Computed values

Zn3Co (No. 139), on the lattice of CoNi3; DFT (r2SCAN); electronic DOS in a window of about ±0.2 eV centered on the Fermi energy 0.281 states/eV per atom; Fermi-surface average of v_F 6.032 10⁵ m/s; spin polarization around the Fermi energy -9.65 %; largest atomic spin magnetic moment 1.162 μB
SnSSe (No. 160); HSE06+D3(BJ) (remark: doubtful: it relaxed to a cell whose proportions differ from the given one's by over 8%); theoretical E_g (direct) 0.725 eV
AuPdLa2O6 (No. 148); vdW-DF-C09; electronic DOS in a window of about ±0.2 eV centered on the Fermi energy 0.403 states/eV per atom
Cd3Be2STe4 (Cm); PBEsol+D3(BJ); theoretical E_g (direct) 1.069 eV